Within WC, alpha-VIr (space group Cmmm, orthorhombic) (-1.5% [100] uniaxial strain) (remark: doubtful: the average over energy may be far from the value at the Fermi level itself, and can even change the other way) is found to have a DOS within ~0.2 eV of E_F of 0.635 states/eV per atom.
Within BEEF-vdW, Ta2VMoC4 (space group R3m, rhombohedral) is found to have a DOS within ~0.2 eV of E_F of 0.443 states/eV per atom.
MgGa2 (space group R32, rhombohedral) was studied in vdW-DF-cx, where its DOS within ~0.2 eV of E_F equals 0.344 states/eV per atom.
VTi2Se6 (space group R-3, rhombohedral) was studied in optB88-vdW+SOC, where its DOS within ~0.2 eV of E_F equals 0.538 states/eV per atom, its max. atomic spin moment m_s equals 1.103 μB and its maximum magnitude of the site-projected orbital moment equals 0.015 μB.
Within DFT-LDA, Hf2TiTe6 (space group P-3m1, trigonal) is found to have a DOS within ~0.2 eV of E_F of 0.415 states/eV per atom.
YNiAuZn (space group R3m, rhombohedral) (biaxial ε_∥ = +0.75%, (0001) plane) was studied in r2SCAN+SOC, where its DOS within ~0.2 eV of E_F equals 0.533 states/eV per atom, its average Fermi velocity equals 5.392 10⁵ m/s, its strain energy E_s equals 1.028 meV/atom and its mean in-plane stress (negative in compression) equals 1.186 GPa.
Sc2AsO2 (space group I4/mmm, tetragonal) was studied in mBEEF, where its DOS within ~0.2 eV of E_F equals 0.123 states/eV per atom.
Within OFR2, Ta2VPt (space group P4/mmm, tetragonal) is found to have a DOS within ~0.2 eV of E_F of 0.912 states/eV per atom and an average Fermi velocity of 3.573 10⁵ m/s.
PtCuSb2 (space group P-3m1) was studied in rSCAN, where its DOS within ~0.2 eV of E_F equals 0.320 states/eV per atom and its average Fermi velocity equals 8.213 10⁵ m/s.
Mg2LaZn4 (space group I4/mmm, tetragonal) was studied in GGA-PBEsol, where its DOS within ~0.2 eV of E_F equals 0.442 states/eV per atom, its elastic stiffness constant C11 equals 124.0 GPa, its elastic stiffness constant C12 equals 40.98 GPa, its elastic stiffness constant C13 equals 35.83 GPa, its elastic stiffness constant C33 equals 85.44 GPa and its elastic stiffness constant C44 equals -10.43 GPa.
W2SiP (space group P4mm, tetragonal) was studied in rVV10, where its DOS within ~0.2 eV of E_F equals 0.300 states/eV per atom and its average Fermi velocity equals 6.068 10⁵ m/s.
Within r2SCAN-L, MgZr2Au3 (space group P4/mmm, tetragonal) is found to have a DOS within ~0.2 eV of E_F of 0.747 states/eV per atom.
Sc2Zn4AlGa3 (space group C222, orthorhombic) was studied in r2SCAN+SOC, where its DOS within ~0.2 eV of E_F equals 0.232 states/eV per atom.
Within BEEF-vdW, RuRhGa2 (space group P4/mmm, tetragonal) is found to have a DOS within ~0.2 eV of E_F of 0.383 states/eV per atom, an average Fermi velocity of 5.758 10⁵ m/s, a Hill-averaged shear modulus G_H of 86.34 GPa, a Hill Young's modulus E_H of 224.3 GPa, an elastic stiffness constant C11 of 298.9 GPa and an elastic stiffness constant C12 of 127.2 GPa.
Within SOGGA, Zr3N2 (space group R-3m, rhombohedral) (using the Ti3N2 cell parameters) is found to have a DOS within ~0.2 eV of E_F of 0.343 states/eV per atom.
Within SOGGA, ZrPtAl (space group P-62m, hexagonal) is found to have a DOS within ~0.2 eV of E_F of 0.420 states/eV per atom.
zinc-blende CuO (+1.2% [110] uniaxial strain) was studied in MS2, where its DOS within ~0.2 eV of E_F equals 1.149 states/eV per atom and its average Fermi velocity equals 2.864 10⁵ m/s.
Within GGA-PBEsol, Rh2ZnGe (space group P4/mmm, tetragonal) is found to have a DOS within ~0.2 eV of E_F of 0.380 states/eV per atom, an average Fermi velocity of 4.463 10⁵ m/s, a Hill-averaged shear modulus G_H of 57.03 GPa, a Hill Young's modulus E_H of 156.6 GPa, an elastic stiffness constant C11 of 276.8 GPa and an elastic stiffness constant C12 of 182.0 GPa.
Ti2As (space group P-62m, hexagonal) was studied in GGA-PBEsol (remark: doubtful: the average over energy may be far from the value at the Fermi level itself, and can even change the other way), where its DOS within ~0.2 eV of E_F equals 1.150 states/eV per atom.
Within r2SCAN+rVV10, VPt2Ni2 (space group C2/m) is found to have a DOS within ~0.2 eV of E_F of 1.283 states/eV per atom.
Within r²SCAN, WVSiGe3 (space group Amm2) is found to have a DOS within ~0.2 eV of E_F of 0.342 states/eV per atom, a direction-averaged Drude plasma frequency of 3.801 eV and a (ρλ)_avg over directions of 16.95 10⁻¹⁶ Ω m².
Within DFT-LDA, IrCuZn4Si2 (space group P-6m2, hexagonal) is found to have a DOS within ~0.2 eV of E_F of 0.280 states/eV per atom.
ZnAs2 (space group P-3m1) was studied in TASK, where its DOS within ~0.2 eV of E_F equals 0.326 states/eV per atom and its average Fermi velocity equals 9.501 10⁵ m/s.
Within r²SCAN, MoCo4 (space group I4/m, tetragonal) is found to have a DOS within ~0.2 eV of E_F of 0.793 states/eV per atom, a spin polarization ratio near the Fermi energy of -74.81 % and a max. atomic spin moment m_s of 1.578 μB.
Within DFT-LDA, Cu6InSb (space group P-6m2) is found to have a DOS within ~0.2 eV of E_F of 0.310 states/eV per atom.
Within TM, WMoIrPt (space group Pmmm, orthorhombic) is found to have a DOS within ~0.2 eV of E_F of 0.585 states/eV per atom and an average Fermi velocity of 4.912 10⁵ m/s.
Within r²SCAN, ScZn3 (space group Pm-3m, cubic) is found to have a DOS within ~0.2 eV of E_F of 0.761 states/eV per atom, an average Fermi velocity of 5.199 10⁵ m/s, a direction-averaged Drude plasma frequency of 6.789 eV and a (ρλ)_avg over directions of 7.060 10⁻¹⁶ Ω m².
Ti2NiAu (space group P4mm, tetragonal) was studied in v2-sregTM, where its DOS within ~0.2 eV of E_F equals 0.738 states/eV per atom and its average Fermi velocity equals 2.903 10⁵ m/s.
NbRuMo2 (space group Imm2, orthorhombic) was studied in WC, where its DOS within ~0.2 eV of E_F equals 0.980 states/eV per atom and its average Fermi velocity equals 3.804 10⁵ m/s.
Within r²SCAN, BaSbAs (space group Amm2, orthorhombic) (under an applied pressure of 4.5 GPa) (remark: doubtful) is found to have a DOS within ~0.2 eV of E_F of 0.274 states/eV per atom.
HfSn2Te6 (space group P-3m1, trigonal) was studied in BEEF-vdW, where its DOS within ~0.2 eV of E_F equals 0.358 states/eV per atom.
Within OFR2, TiCoSi (space group P-62m, hexagonal) is found to have a DOS within ~0.2 eV of E_F of 0.684 states/eV per atom.